First-principles data

crystal  theory  q_Ru (Hirshfeld, product 1) [e]  new C–Cl bond length in the second product [Å]  BO_Mayer(C–Cl) of the new bond in product 2  partial atomic charge of carbon in the second product (Hirshfeld method) [e]
the gas-phase abstraction RuCl4 + CH3 → RuCl3 + CH3Cl  ωB97X-D3(BJ)  0.49  1.77  0.97  -0.08